Calculated properties

DFT-PBEsol run on Mo in Im3̄m, cubic, Mo vacancy at the 1/2⟨111⟩ edge dislocation line, 1/2⟨111⟩(110) slip system, dislocation line along ⟨112⟩, one defect every 7.7 Å along the dislocation (remark: the same calculation in r2SCAN missed its lab check in other metals) finished: segregation energy to the dislocation, sign chosen so that positive means attraction = 2.09 eV
transition-state theory on HSE06-D3(BJ)//r2SCAN+rVV10 run on methylated amorphous SiO2 (a model of SiOCH), with 2.8 Si-CH3 and 1.4 OH per nm², GeH4 adsorbed, 1.45 nm² cell, gas at 10 Pa (remark: not checked against measurements; one patch of a glass that a learned potential made; the slab may have a lower form) finished: log10(θ) at adsorption-desorption equilibrium for the intact molecule, 250 °C, reactions ignored = -6.6
hybrid DFT (HSE06) run on interstitial O in amorphous InGaZnO4, at a site where it rests at charge 0 as a peroxide ion, with O bonded to Ga at 1.91 Å, Ga at 2.08 Å, and O bonded to Zn at 2.00 Å, In at 2.17 Å (remark: a learned potential made the glass; not checked against measurements, and a related check on crystals missed; a single hole may be bound too weakly; one site in one model; includes a lasting rearrangement of the glass; a lower form of another sort isn't counted) finished: Ec − ε(−/2−) = 1.58 eV, ε(−/2−) − Ev = 0.82 eV
hybrid DFT (HSE06) run on monoclinic HfO₂ in P2₁/c, monoclinic, (Hᵢ + La_{Hf}) complex, charge -1, spin 1/2, about C1 symmetry, nucleus: Hf with 7 O at 2.07 to 2.27 Å, 3.15 Å from the atom with the most spin (remark: this charge is never the stable one) finished: Voronoi atomic spin population ρ = 0.186 electrons, s-orbital spin population in the atom's PAW sphere = 0.001 electrons, atomic p spin population ρp (PAW sphere) = 0.003 electrons, Nd↑ − Nd↓ in the atom's PAW sphere = 0.155 electrons
transition-state theory on rev-vdW-DF2//r2SCAN+rVV10 run on OH-terminated amorphous Al₂O₃ (7.2 OH nm⁻²), reaction [C5H7O2]* + Mo(C6H6)2 → [C5H7O2]Mo(C6H6)* + C6H6 at a full inhibitor layer of acetylacetone (enol) (bound by Hacac + OH* → C5H7O2* + H2O; 3.6 per nm²), 10 Pa gas pressure, 1.11 nm² cell (remark: not checked against measurements; a structure isn't fully relaxed; from a constrained structure, not a true saddle; one patch of a glass that a learned potential made; the slab has a lower form; the top may be a constrained point on the way into the layer; the true top may be higher; with estimated vibrations) finished: log10 of the net rate per site in s⁻¹ at 150 °C, ignoring competing reactions = -15.8, log10 of the net rate per site in s⁻¹ at 250 °C, ignoring competing reactions = -12.6, log10 of the net rate per site in s⁻¹ at 350 °C, ignoring competing reactions = -10.4
harmonic transition-state theory on r2SCAN+rVV10//rev-vdW-DF2 run on the reaction CH2C(O)CHC(CH)O* + O* → CH2C(O)CHC(C)O* + OH* on Ru(0001) (remark: the same calculation in rev-vdW-DF2 missed its lab check on barriers) finished: log10(kf/s⁻¹) at 200 °C, per site at unit coverages = -2.5, log10(kf/s⁻¹) at 300 °C, per site at unit coverages = 0.3, log10(kf/s⁻¹) at 400 °C, per site at unit coverages = 2.3, log10 of the backward rate constant in site⁻¹ s⁻¹ at 300 °C and unit coverages = 4.4
transition-state theory on rev-vdW-DF2//r2SCAN+rVV10 (no better than guessing on published processes) run on bare Cu(111) vs. methylated a-SiO₂ as a SiOCH model (2.8 nm⁻² Si-CH₃, 1.4 nm⁻² OH), initial uptake of RuO4 after the inhibitor bis(dimethylamino)dimethylsilane (100 Pa; a full layer wherever it stays), precursor supplied at 10 Pa (remark: this method missed its lab check on sticking probabilities; first steps on ideal surfaces, not a film's selectivity; one patch of a glass that a learned potential made; the limits are for a further step that takes 1 s or no time; the slab may have a lower form; this approach missed its lab check on selectivity; uptake on Cu(111) may be too high; uptake on SiOCH may be too low) finished: lower bound on the uptake rate on Cu(111) relative to that on SiOCH at 150 °C, as log10 = 1.1, lower bound on the uptake rate on Cu(111) relative to that on SiOCH at 250 °C, as log10 = 1.5, lower bound on the uptake rate on Cu(111) relative to that on SiOCH at 350 °C, as log10 = 1.7, upper bound for the uptake rate on Cu(111) relative to that on SiOCH, as log10, at 150 °C = 4.3, upper bound for the uptake rate on Cu(111) relative to that on SiOCH, as log10, at 250 °C = 6.7, upper bound for the uptake rate on Cu(111) relative to that on SiOCH, as log10, at 350 °C = 8.3
DD-r2SCAN run on diamond cubic Si in Fd3̄m, cubic, (Liᵢ + Zn_{Si}) complex, most stable configuration of each charge state finished: lowest eigenvalue of the elastic dipole tensor in charge state -1, with the Fermi level at the VBM (positive for lattice expansion) = 3.8 eV, intermediate principal component of the defect elastic dipole in charge state -1, Fermi energy at the valence-band maximum, positive for a defect that expands the host = 3.8 eV, highest principal component of the elastic dipole tensor, P_max (charge state -1, Fermi level at the valence band maximum, positive for expansion of the host) = 5.0 eV
rev-vdW-DF2 on r2SCAN+rVV10 geometries run on OSG (SiCOH) with two methyl groups per three Si atoms (modeled as Si₂₇C₁₈O₄₅H₅₄), reaction Si-CH3 + HCl → Si-Cl + CH4 of one molecule with one Si-CH3 bond, at one 1.84 Å Si–C linkage selected for a low-energy saddle point, target Si bonded to 3 O and 1 C, leaving C to 3 H and 1 Si, with Si–C–X angles of 109°, 112° and 112° (remark: barely checked against measurements; the glass is a bond-switching model; probably about 0.2 eV too low, to judge by coupled cluster on molecules) finished: energy of the activated complex relative to the free gas and the bare glass = 1.28 eV, barrier height from the molecule's lowest-energy configuration adjacent to the bond = 1.64 eV
r2SCAN+rVV10//rev-vdW-DF2 run on CH2OH adsorbed on Ir(111) precovered with 13.6 F per nm², 1.03 nm² cell (remark: the same calculation in rev-vdW-DF2 missed its lab check on clean surfaces) finished: formation energy referenced to gas-phase CH₄, H₂O and H₂ = -0.55 eV, change in E_ads with respect to the pristine surface (positive = less strongly bound) = -1.23 eV
hybrid DFT (HSE06) run on ZrHfO₄ in Pc, monoclinic, (V_{Zr} + V_{O}) complex, polar orthorhombic phase, Hf and Zr in alternate (001) planes, charge -1, spin 1/2, on the O site with 1 Hf and 2 Zr at a mean 2.11 Å, about C1 symmetry, nucleus: Hf with 7 O at 2.04 to 2.26 Å, 2.09 Å from the atom with the most spin (remark: this charge is never the stable one; the isotropic part lacks core polarization) finished: ¹⁷⁷Hf isotropic hyperfine parameter a_iso = -22.7 MHz, ¹⁷⁷Hf dipolar HFC A_dip (A∥ = A_iso + 2A_dip) = 0.55 MHz